First-principles data

crystal; space group; theory; electron effective mass [m₀]
SrMg2Sb2; P-3m1; DFT-PBE; 0.30